Computed values

r2SCAN+rVV10//rev-vdW-DF2 gives adsorbed PH2 on Ir(111) (remark: the same calculation in rev-vdW-DF2 missed its lab check) a formation energy (against PH3(g) and H2(g)) of -2.50 eV.
r2SCAN predicts that nitrogen incorporated in place of oxygen in the amorphous InGaZnO4 network (O site originally coordinated by Ga (2.02 Å) and three In (2.11, 2.16, 2.29 Å), EF at the CBM, referenced to ½N2 and ½O2) (remark: a learned potential made the glass; not checked against measurements, and a related check on crystals missed; one site in one model) has a formation energy (charge -1) of 4.19 eV.